Simulation summary

r2SCAN+rVV10 run on Pr2TeSe2 in I-42d (remark: 4f moments left out) finished: net spin moment = 0.00 μB per atom
r2SCAN+rVV10 run on Tl3PmCl6 in P21/c (remark: 4f moments left out) finished: net spin moment = 0.00 μB per atom
r²SCAN run on Ti4WGe5Sb5 in P4/nmm finished: net spin moment = 0.00 μB per atom
r²SCAN run on Zr6RhGa2 in P-62m finished: net spin moment = 0.00 μB per atom